Calculated properties

Compound, Symmetry, Case, Theory, Result
L12 Al₃Ti, -, "silver at the titanium position (AgTi), substituted fraction x = 1/8", r²SCAN, lattice constant a 3.968 Å; average bond length at the dopant site (12 nearest neighbors) 2.824 Å; lattice volume change on a per-atom basis 0.920 %
Y3Si, Pnma, -, r²SCAN, lattice constant a 7.722 Å; b-axis lattice constant 9.196 Å; length of lattice vector c 6.318 Å
HfAu5Zn4, P4/mmm, -, r²SCAN, lattice constant a 3.129 Å; length of lattice vector c 16.67 Å; crystal density 14.49 g cm⁻³; average nearest-neighbor distance 2.753 Å; shortest nearest-neighbor distance 2.731 Å
Pb₇S₄Se₃, "P1, No. 1", -, r²SCAN, lattice constant a 4.281 Å; b-axis lattice constant 4.281 Å; length of lattice vector c 21.48 Å
Cu₂ScLuO₂Se₂, "P4mm, No. 99", "strontium at the lutetium position (SrLu), substituted fraction x = 1/4", r²SCAN, lattice constant a 3.787 Å; length of lattice vector c 8.816 Å; average bond length at the dopant site (4 nearest neighbors) 2.457 Å; lattice volume change on a per-atom basis 3.450 %
Ga₂MgCa, "P4/mmm, No. 123", -, r²SCAN, lattice constant a 3.457 Å; length of lattice vector c 7.029 Å
Al₂CuCo, "Fm-3m, No. 225", -, r²SCAN, lattice constant a 5.776 Å
Ta₂Zn₃O₈, "C2/c, No. 15", "sulfur at the oxygen position (SO) (site 4 of 4), substituted fraction x = 1/16", HSE06, lattice constant a 9.046 Å; b-axis lattice constant 8.598 Å; length of lattice vector c 9.596 Å; average bond length at the dopant site (3 nearest neighbors) 2.292 Å; lattice volume change on a per-atom basis 4.340 %
Co5Cu, Pmn21, -, PBEsol, lattice constant a 2.471 Å; b-axis lattice constant 11.99 Å; length of lattice vector c 4.266 Å
MgNi2Cu3, P6/mmm, "Zn substituting for Mg, 1 in 6", r²SCAN, lattice constant a 4.733 Å; length of lattice vector c 4.013 Å; average bond length at the dopant site (6 nearest neighbors) 2.535 Å; lattice volume change on a per-atom basis -0.307 %
V2Pd3, Cmcm, -, r²SCAN, lattice constant a 13.58 Å; b-axis lattice constant 4.770 Å; length of lattice vector c 4.364 Å; crystal density 9.897 g cm⁻³; average nearest-neighbor distance 2.662 Å; shortest nearest-neighbor distance 2.660 Å
Zr₅Ge₃N, "P6₃/mcm, No. 193", "hafnium at the zirconium position (HfZr) (8-fold site), doped with 5% hafnium", r²SCAN, lattice constant a 7.989 Å; length of lattice vector c 5.658 Å; average bond length at the dopant site (8 nearest neighbors) 2.807 Å; lattice volume change on a per-atom basis -0.197 %
AlFe₃, "P4/mmm, No. 123", "nickel at the iron position (NiFe) (next to 2 Al and 12 Fe), substituted fraction x = 1/24", r²SCAN, lattice constant a 3.026 Å; length of lattice vector c 5.331 Å; average bond length at the dopant site (14 nearest neighbors) 2.670 Å; lattice volume change on a per-atom basis 0.028 %
Au₂Ca₂Ba, "I4/mmm, No. 139", "cadmium at the gold position (CdAu), substituted fraction x = 1/10", r²SCAN, lattice constant a 4.864 Å; length of lattice vector c 13.44 Å; average bond length at the dopant site (5 nearest neighbors) 3.175 Å; lattice volume change on a per-atom basis 1.962 %
Zn₃CdS₃Te, "P3m1, No. 156", "indium at the cadmium position (InCd) (next to 1 S and 3 Te), substituted fraction x = 1/6", r²SCAN, lattice constant a 3.970 Å; length of lattice vector c 26.98 Å; average bond length at the dopant site (4 nearest neighbors) 2.755 Å; lattice volume change on a per-atom basis 0.392 %
SnGaMg₁₄, "P4/mmm, No. 123", -, r²SCAN, lattice constant a 6.277 Å; length of lattice vector c 8.928 Å